First-principles data

crystal; system; method; remark; result
O vacancy close to the interface of polar 4H-SiC surfaces with nitrided SiO2; 2.3 Å into the amorphous SiO2 from interface 1, the Si face, (0001), of 4H-SiC against nitrided SiO2, total charge 0, reaction: among the atoms of Si-Si + HF, a step that breaks Si-Si and F-H and forms Si-H, Si-H and Si-F; DFT-HSE06; "one path at one site in one model; not checked against measurements"; "initial-state energy relative to the isolated neutral site and gas-phase HF 0.28 eV; energy change from the isolated neutral site and gaseous HF to the final state 0.49 eV"
O vacancy near the SiO2/Si0.75Ge0.25(001) interface, with Si0.75Ge0.25 strained to Si; 2.0 Å into the amorphous SiO2 from interface 1, total charge 0, reaction: Si-Si + HF → Si-F + H-Si; RPBE; "one path at one site in one model; may include a change elsewhere in the stack; not checked against measurements"; "initial-state energy relative to the isolated neutral site and gas-phase HF 0.38 eV; energy at the top of the minimum-energy path relative to the unreacted neutral site and isolated HF 1.49 eV; energy change from the isolated neutral site and gaseous HF to the final state -0.62 eV"